Computed values

Task: estimate the py-sc-fermi, on r²SCAN's energies with HSE06's band edges result for bismuth stannate (Bi2Sn2O7) [Cc] (put: donor, on: anion, density: saturated, kelvin: 300, level: hse06-edges).
Answer: log₁₀ ND (dissolved donors, cm⁻³) 19.9

Task: estimate the py-sc-fermi, on r²SCAN's energies with HSE06's band edges result for CaTi2O5 [P21] (put: donor, on: anion, density: saturated, kelvin: 300, level: hse06-edges) (remark: or more).
Answer: log₁₀ ND (dissolved donors, cm⁻³) 21.4

Q: What does py-sc-fermi, on r²SCAN's energies with HSE06's band edges give for BaSr2Ti2O7 [I4/mmm] (put: La, on: Sr, density: saturated, kelvin: 300, level: hse06-edges) (remark: or more)?
A: The log₁₀ ND (dissolved donors, cm⁻³) is 20.8.